Computed values

r2SCAN with HSE06 band edges run on wurtzite beryllium monoxide in P63mc, Zn in an interstitial position (Zn_i) (remark: a lower state may be missing; an unsure finite-size correction; the host's gap may be too narrow) finished: transition level above valence band (-2/-3) = 8.83 eV, transition level below conduction band (-2/-3) = 0.73 eV, transition level above valence band (-3/-4) = 9.11 eV, transition level below conduction band (-3/-4) = 0.45 eV
hybrid DFT (HSE06) run on Te interstitial impurity inside a free-standing trigonal-prismatic (2H) WTe2 monolayer (remark: such values missed their lab check) finished: transition level above valence band (+2/+1) = -0.15 eV, transition level below conduction band (+2/+1) = 1.68 eV, transition level relative to the vacuum level (+2/+1) = -5.15 eV
r2SCAN+rVV10 run on substitutional Mo on the Si site in freestanding MoSi2N4 monolayer (remark: such values missed their lab check) finished: transition level above valence band (+1/0) = -0.05 eV, transition level below conduction band (+1/0) = 1.96 eV, transition level relative to the vacuum level (+1/0) = -5.53 eV, transition level above valence band (0/-1) = 1.98 eV, transition level below conduction band (0/-1) = -0.08 eV, transition level relative to the vacuum level (0/-1) = -3.49 eV
G0W0 from r2SCAN + r2SCAN relaxation energies run on 4H-SiC in P63mc, Fe on C's site, on the 2a site with 4 Si neighbours at a mean 1.89 Å (remark: less sure for a partly filled d or f shell; a charge may not be stable; the host's gap may be too narrow; not converged with the cell's size; not checked against measurements) finished: transition level above valence band (0/-2) = 3.22 eV
DD-RSH-CAM run on monoclinic hafnium dioxide, Co in an interstitial position (Co_i) (remark: a lower state may be missing; less sure for a partly filled d or f shell; a charge may not be stable; this method missed its lab check) finished: transition level above valence band (+1/0) = 5.85 eV, transition level below conduction band (+1/0) = 0.93 eV, transition level above valence band (0/-1) = 5.92 eV, transition level below conduction band (0/-1) = 0.86 eV
hybrid DFT (HSE06) run on Te substituting for P in free-standing puckered monolayer black phosphorus (remark: such values missed their lab check) finished: transition level above valence band (+1/0) = 0.49 eV, transition level below conduction band (+1/0) = 1.10 eV, transition level relative to the vacuum level (+1/0) = -4.97 eV
hybrid DFT (HSE06) run on interstitial O in amorphous Ga2O3, at a site where it rests at charge 0 as a peroxide ion, with O bonded to Ga at 1.86 Å, Ga at 2.16 Å, and O bonded to Ga at 1.90 Å, Ga at 2.16 Å (remark: a learned potential made the glass; not checked against measurements, and a related check on crystals missed; one site in one model) finished: transition level above valence band (0/-2) = 2.42 eV
r2SCAN+rVV10 + spin-orbit coupling run on Re substituting for Mo in free-standing monolayer 2H-MoS2 (remark: depends on the cell's size; such values missed their lab check) finished: transition level above valence band (+1/0) = 1.20 eV, transition level below conduction band (+1/0) = 0.53 eV, transition level relative to the vacuum level (+1/0) = -4.93 eV
r2SCAN+rVV10 run on Al on S's site in free-standing monolayer 2H-WS2 (remark: such values missed their lab check) finished: transition level above valence band (+1/0) = 0.22 eV, transition level below conduction band (+1/0) = 1.75 eV, transition level relative to the vacuum level (+1/0) = -5.73 eV, transition level above valence band (0/-1) = 1.41 eV, transition level below conduction band (0/-1) = 0.56 eV, transition level relative to the vacuum level (0/-1) = -4.54 eV
hybrid DFT (HSE06) run on alpha-aluminium oxide in R-3c, Fe on the Al site (Fe_Al), total magnetic moment 4 μB for q = +1 and 5 μB for q = 0, metastable configuration at q = +1 finished: transition level above valence band (+1/0) = 1.02 eV, transition level below conduction band (+1/0) = 7.09 eV
hybrid DFT (HSE06) run on zinc-blende ZnSe, Si in an interstitial position (Si_i) (remark: a lower state may be missing; a charge may not be stable; the host's gap may be too narrow; this method missed its lab check) finished: transition level above valence band (+2/+1) = 1.54 eV, transition level below conduction band (+2/+1) = 0.89 eV, transition level above valence band (+1/0) = 1.56 eV, transition level below conduction band (+1/0) = 0.86 eV
DD-r2SCAN run on beta-trisilicon tetranitride, Re on the Si site (Re_Si), total magnetic moment 1 μB for q = 0 and 0 μB for q = -1 finished: transition level above valence band (0/-1) = 4.06 eV, transition level below conduction band (0/-1) = 2.89 eV
DD-RSH-CAM run on cubic yttrium(III) oxide, Mo on the Y site (Mo_Y), substitutional site 8a, coordination number 6 with O ligands, mean bond length at the site 2.28 Å (remark: less sure for a partly filled d or f shell; the host's gap may be too wide) finished: transition level above valence band (+3/+2) = 2.59 eV, transition level below conduction band (+3/+2) = 4.49 eV, transition level above valence band (+2/+1) = 3.29 eV, transition level below conduction band (+2/+1) = 3.79 eV, transition level above valence band (+1/0) = 4.01 eV, transition level below conduction band (+1/0) = 3.07 eV
HSE06 + a hydrogenic model with r2SCAN's band mass run on romarchite (tin(II) oxide), B in an interstitial position (B_i) (remark: an unsure finite-size correction; a lower state may be missing; this method missed its lab check) finished: transition level above valence band (+1/0) = 0.33 eV, transition level below conduction band (+1/0) = 0.01 eV
DD-RSH-CAM run on periclase (magnesium monoxide), Pd on the Mg site (Pd_Mg) (remark: less sure for a partly filled d or f shell; the host's gap may be too wide) finished: transition level above valence band (-1/-2) = 7.50 eV, transition level below conduction band (-1/-2) = 1.02 eV
DD-r2SCAN run on Si2N2O in Cmc21, Al on Si's site, net spin 1 μB at charge 0 and 0 μB at charge -1 finished: transition level above valence band (0/-1) = 1.65 eV, transition level below conduction band (0/-1) = 6.40 eV
hybrid DFT (HSE06) run on substitutional Te on the Se site in freestanding GaSe monolayer (remark: the defect holds the carrier little better than the perfect sheet does; such values missed their lab check) finished: transition level above valence band (+1/0) = -0.27 eV, transition level below conduction band (+1/0) = 3.12 eV, transition level relative to the vacuum level (+1/0) = -6.58 eV
DD-RSH-CAM run on h-boron nitride, P on the N site (P_N) finished: transition level above valence band (+1/0) = 1.12 eV, transition level below conduction band (+1/0) = 5.61 eV, transition level above valence band (0/-1) = 5.76 eV, transition level below conduction band (0/-1) = 0.97 eV, transition level above valence band (-1/-2) = 6.36 eV, transition level below conduction band (-1/-2) = 0.37 eV
DD-r2SCAN run on diamond cubic elemental silicon in Fd-3m, Ru in an interstitial position (Ru_i), lowest formation energy configuration for each q (remark: the spin is unsure) finished: transition level above valence band (+1/0) = 0.07 eV, pressure coefficient of the transition level's height above the valence band (+1/0) = 1 meV/GPa, pressure coefficient of the transition level's depth below the conduction band (+1/0) = -18 meV/GPa [lab value: Si (Fd-3m): defect level above the valence band 0.26 eV (for Ru, donor, probably interstitial, activation energy)]
DD-r2SCAN run on cubic boron monoarsenide in F-43m, H–As defect pair (H_i–As_B), lowest formation energy configuration for each q (remark: not checked against measurements) finished: transition level above valence band (+1/0) = 1.50 eV, pressure coefficient of the transition level's height above the valence band (+1/0) = -2 meV/GPa, pressure coefficient of the transition level's depth below the conduction band (+1/0) = -4 meV/GPa
r2SCAN with HSE06 band edges run on 3C-gallium monophosphide, Cr on the Ga site (Cr_Ga) (remark: less sure for a partly filled d or f shell; this method missed its lab check) finished: transition level above valence band (+1/0) = 0.48 eV, transition level below conduction band (+1/0) = 1.78 eV, transition level above valence band (0/-1) = 1.21 eV, transition level below conduction band (0/-1) = 1.05 eV [lab value: GaP (F-43m): defect level above the valence band 0.5 eV (for Cr, donor (0/+), substitutional on cation site), defect level above the valence band 1125 meV (for Cr, acceptor, Cr3+ (d3)); GaP (zincblende, F-43m): defect level below the conduction band 1.2 eV (for Cr, deep acceptor)]
hybrid DFT (HSE06) run on rhombohedral lanthanum aluminum oxide in R-3c, Ti in an interstitial position (Ti_i) (remark: a lower state may be missing; the guest may have taken a host atom's site; less sure for a partly filled d or f shell; r2SCAN misplaces the host's 4f levels; the host's gap may be too narrow; this method missed its lab check) finished: transition level above valence band (+4/+2) = 3.16 eV, transition level below conduction band (+4/+2) = 2.26 eV
DD-RSH-CAM run on B-Ta2O5 in C2/c, Ir on Ta's site (remark: spin-orbit coupling matters here, and is left out; less sure for a partly filled d or f shell; a charge may not be stable) finished: transition level above valence band (+3/+2) = 1.36 eV, transition level below conduction band (+3/+2) = 4.29 eV, transition level above valence band (+2/+1) = 1.38 eV, transition level below conduction band (+2/+1) = 4.27 eV
rev-vdW-DF2 run on Cr on Hf's site in free-standing monolayer 1T-HfS2 (remark: depends on the cell's size; such values missed their lab check) finished: transition level above valence band (+2/+1) = -0.37 eV, transition level below conduction band (+2/+1) = 1.59 eV, transition level relative to the vacuum level (+2/+1) = -6.89 eV